Calculated properties

A neutral Ca-on-Pd antisite in CaPd2In7 (space group I4/mmm) (30-atom cell) was studied in r2SCAN meta-GGA, where its mean radial displacement of the defect's first coordination shell (positive outward) equals 0.206 angstrom and its displacement d_max of the most displaced host atom equals 0.403 angstrom.
Within r2SCAN meta-GGA, a neutral K vacancy in K2Pb2O3 (space group I213) (28-atom cell) is found to have a mean radial displacement of the defect's first coordination shell (positive outward) of 0.180 angstrom and a displacement d_max of the most displaced host atom of 0.253 angstrom.